Compound & Case & Theory & Remark & Thermochemical threshold energy at 0 K [eV] \\
\hline
gas-phase negative ion formation via e⁻ + SnCl$_{3}$(OH) → SnCl$_{2}$(OH)⁻ + Cl & - & r2SCAN-D4//ωB97X-D3(BJ) & not checked against measurements & -0.17 \\
the gas-phase dissociative ionization e⁻ + Zn(nBu) → Zn + nBu⁺ (rearranged) + 2 e⁻ & - & PBE0-D3(BJ)//ωB97X-D3(BJ) & not checked against measurements & 7.53 \\
the gas-phase ion-pair formation e⁻ + BMe2(NCO) → BMe(NCO)⁺ + CH3⁻ + e⁻ & - & ωB97M-V//ωB97X-D3(BJ) & not checked against measurements & 10.48 \\
gas-phase dissociative electron attachment e⁻ + In(OMe)2 → In(OMe)⁻ + OCH3 & - & PBE0-D3(BJ)//ωB97X-D3(BJ) & not checked against measurements & 0.83 \\
gas-phase dissociative electron attachment e⁻ + InH(OtBu) → In(OtBu)⁻ + H & - & B2GP-PLYP-D3(BJ)//ωB97X-D3(BJ) & not checked against measurements & 0.64 \\
gas-phase ion-pair formation e⁻ + Sn(NEtMe) → Sn⁻ + NEtMe⁺ (rearranged) + e⁻ & - & PBE0-D3(BJ)//ωB97X-D3(BJ) & not checked against measurements & 6.44 \\
the gas-phase ion-pair formation e⁻ + Y(SH) → Y⁺ + SH⁻ + e⁻ & - & B2GP-PLYP-D3(BJ)//ωB97X-D3(BJ) & not checked against measurements; a ground state's spin is unsure & 7.92 \\
gas-phase negative ion formation via e⁻ + RuF2(CO)2 → RuF(CO)2⁻ + F & - & CCSD(T)//ωB97X-D3(BJ) & not checked against measurements; a ground state's spin is unsure & 0.53 \\
gas-phase dissociative electron attachment e⁻ + AlH3(NHMe2) → AlH2(NHMe2)⁻ + H & - & CCSD(T)//ωB97X-D3(BJ) & not checked against measurements & 3.44 \\
gas-phase dissociative electron attachment e⁻ + Ir(acac)(cod) → Ir(acac)⁻ + cod & acac: acetylacetonato, cod: 1,5-cyclooctadiene & r2SCAN-D4//ωB97X-D3(BJ) & not checked against measurements; a ground state's spin is unsure & 4.53 \\
gas-phase dissociative ionization e⁻ + MoO2MeCl → MoO2Cl⁺ + CH3 + 2 e⁻ & - & PBE0-D3(BJ)//ωB97X-D3(BJ) & not checked against measurements & 12.30 \\
gas-phase dissociative ionization e⁻ + Mo(EtCp)(CO)(NO) → Mo(CO)(NO) + EtCp⁺ + 2 e⁻ & - & r2SCAN-D4//ωB97X-D3(BJ) & not checked against measurements; the double hybrid and the other functionals disagree; a ground state's spin is unsure & 12.07 \\
OAc⁻ + Ir DEA channel of gaseous Ir(OAc) & - & ωB97M-V//ωB97X-D3(BJ) & not checked against measurements; a ground state's spin is unsure & 0.04 \\
dissociative electron ionisation of an isolated IrF$_{2}$(OH) molecule into IrF$_{2}$⁺, neutral OH and 2 outgoing electrons & - & CCSD(T)//ωB97X-D3(BJ) & not checked against measurements & 13.13 \\
the gas-phase dissociative electron attachment e⁻ + TaOF → TaF + O⁻ & - & CCSD(T)//ωB97X-D3(BJ) & not checked against measurements; spin-contaminated & 6.43 \\
the gas-phase dissociative ionization e⁻ + ZrF4(PMe3) → ZrF3(PMe3)⁺ + F + 2 e⁻ & - & B2GP-PLYP-D3(BJ)//ωB97X-D3(BJ) & not checked against measurements & 12.14 \\
ionizing collision of an electron with a free SnF(NH$_{2}$)$_{3}$ molecule producing Sn(NH$_{2}$)$_{3}$ + F⁺ + 2e & - & CCSD(T)//ωB97X-D3(BJ) & not checked against measurements & 22.43 \\
the gas-phase dissociative ionization e⁻ + C2HF → C2F + H⁺ + 2 e⁻ & parent molecule: fluoroacetylene & CCSD(T)//ωB97X-D3(BJ) & - & 19.34 \\
electron-induced dipolar dissociation of gaseous SbF$_{5}$ into F⁻ and SbF$_{4}$⁺ & - & PBE0-D3(BJ)//ωB97X-D3(BJ) & not checked against measurements & 10.78 \\
SnCl$_{3}$ + rearranged O$_{2}$CH⁺ + 2e⁻ channel in the electron ionization of gas-phase SnCl$_{3}$(O$_{2}$CH) & - & ωB97M-V//ωB97X-D3(BJ) & not checked against measurements & 11.10 \\
dissociative (e,2e) ionization of gas-phase Pd(CO)$_{2}$ to CO⁺ and neutral Pd(CO) & - & CCSD(T)//ωB97X-D3(BJ) & not checked against measurements & 15.42 \\
gas-phase dissociative ionization e⁻ + C2H3F → CHF=CH + H⁺ + 2 e⁻ & parent molecule: fluoroethylene & B2GP-PLYP-D3(BJ)//ωB97X-D3(BJ) & this method's mean absolute error is over its lab check's limit & 18.43 \\
electron-induced dipolar dissociation of gaseous C$_{5}$F$_{12}$ into F⁻ and CF$_{3}$CF$_{2}$CF$_{2}$CF$_{2}$CF$_{2}$⁺ & parent molecule: perfluoropentane & B2GP-PLYP-D3(BJ)//ωB97X-D3(BJ) & not checked against measurements & 10.74 \\
gas-phase electron-impact dissociative ionization Cd(OH) + e⁻ → OH⁺ + Cd + 2e⁻ & - & CCSD(T)//ωB97X-D3(BJ) & not checked against measurements & 14.24 \\